{"compound": "α-quartz silicon(IV) oxide", "space_group": "No. 154", "system": "Sn_{Si}–F_{i}, charge 0, spin 1/2, about C1 symmetry, nucleus: F with 1 Sn at 2.02 Å and 1 O at 2.06 Å, part of the defect, 2.06 Å from the atom with the most spin", "method": "HSE06 hybrid DFT", "remark": "HSE06, which gave the structure, may spread the hole too far; in a test radical the isotropic part was over 25% off the all-electron value", "isotropic ¹⁹F hyperfine coupling constant [MHz]": 279, "¹⁹F axial hyperfine parameter (A∥ − a_iso)/2 [MHz]": 518}
{"compound": "NiAl (nickel monoaluminide)", "space_group": "No. 221", "system": "suspended (110)-oriented film, 1.82 nm in thickness,, 9 ML, T = 300 K, I ∥ [1-10]", "method": "r2SCAN meta-GGA", "remark": "not checked against measurements", "conductance per unit width in the ballistic limit [G₀/nm]": 21.1, "ballistic conductance per unit area [×10¹⁵ S/m²]": 0.896, "ratio of ballistic conductance per cross-sectional area to that of the bulk": 0.871, "bulk-normalized conductivity (CRTA, same τ as bulk)": 0.759}
{"compound": "gas-phase dissociative ionization e⁻ + InMe3(CO) → InMe3 + CO⁺ + 2 e⁻", "method": "CCSD(T)//ωB97X-D3(BJ)", "remark": "not checked against measurements", "thermodynamic threshold (T = 0 K) [eV]": 14.18}
{"compound": "a-In–Ga–Zn–O with cation ratio In:Ga:Zn = 4:2:3", "system": "O atom (bonded to 1 In, 1 Ga and 2 Zn; 3.53 Å from the defect) at an O vacancy (charge 0; the missing O was bonded to 2 In and 2 Ga; nearest metals Ga at 1.5 Å, Ga at 1.9 Å, In at 2.4 Å, In at 2.5 Å and Zn at 3.5 Å)", "method": "r2SCAN meta-GGA", "remark": "such values missed their lab check; a learned potential made the glass; it may ionize in a larger cell", "NQCC C_Q for ¹⁷O [MHz]": -2.06, "EFG tensor asymmetry": 0.87}